compound, theory, remark, result
"cubic CdS(110) on top of tetragonal InGaP2(100) [zincblende (110)], lattice match 3", HSE06 hybrid DFT, this method missed its lab check, valence-band edge of CdS above that of InGaP2 -1.17 eV; conduction-band edge of CdS above that of InGaP2 -0.86 eV
tetragonal HfO2(101) on top of orthorhombic InS(101), r²SCAN+rVV10 with HSE06 band edges, -, valence-band edge of HfO2 above that of InS -2.86 eV; conduction-band edge of HfO2 above that of InS 1.56 eV
monoclinic Al2O3(100) on top of perovskite LaLuO3(100), r²SCAN+rVV10 with HSE06 band edges, -, valence-band edge of Al2O3 above that of LaLuO3 -0.39 eV; conduction-band edge of Al2O3 above that of LaLuO3 -0.30 eV
Pm-3m SrTiO3(100) on I4/mmm OsAl2(001), r²SCAN+rVV10 with HSE06 band edges, -, valence-band edge of SrTiO3 above that of OsAl2 -2.81 eV; conduction-band edge of SrTiO3 above that of OsAl2 -0.51 eV
cubic CdSe(110) on top of cubic CuI(110), r²SCAN+rVV10, not checked against measurements, valence-band edge of CdSe above that of CuI -1.16 eV; conduction-band edge of CdSe above that of CuI -1.78 eV
Ia-3 Y2O3(110) on R-3m NaLuS2(10-11), r²SCAN+rVV10 with HSE06 band edges, -, valence-band edge of Y2O3 above that of NaLuS2 -1.84 eV; conduction-band edge of Y2O3 above that of NaLuS2 0.59 eV
cubic SrZrO3(110) on top of cubic GaAs(110), r²SCAN+rVV10 with HSE06 band edges, -, valence-band edge of SrZrO3 above that of GaAs -3.16 eV; conduction-band edge of SrZrO3 above that of GaAs 0.38 eV
tetragonal CdZnTe2(100) [zincblende (110)] on top of cubic CdTe(110), r²SCAN+rVV10 with dielectric-dependent hybrid r²SCAN band edges, not checked against measurements, valence-band edge of CdZnTe2 above that of CdTe 0.11 eV; conduction-band edge of CdZnTe2 above that of CdTe 0.30 eV
chalcopyrite ZnSnSb2(110) on top of tetragonal InGaSb2(100) [zincblende (110)], r²SCAN+rVV10 with dielectric-dependent hybrid r²SCAN band edges, not checked against measurements, valence-band edge of ZnSnSb2 above that of InGaSb2 -0.02 eV; conduction-band edge of ZnSnSb2 above that of InGaSb2 0.25 eV
P3121 Te(10-10) on Pnma CuSbS2(100), r²SCAN+rVV10 with HSE06 band edges, -, valence-band edge of Te above that of CuSbS2 0.54 eV; conduction-band edge of Te above that of CuSbS2 -0.68 eV
P4/nmm Ba2OTe(001) on Fddd Sc2S3(001), r²SCAN+rVV10 with HSE06 band edges, -, valence-band edge of Ba2OTe above that of Sc2S3 0.51 eV; conduction-band edge of Ba2OTe above that of Sc2S3 1.00 eV
cubic ScPtSb(100) on top of orthorhombic BaTiO3(100), r²SCAN+rVV10 with HSE06 band edges, -, valence-band edge of ScPtSb above that of BaTiO3 3.75 eV; conduction-band edge of ScPtSb above that of BaTiO3 1.01 eV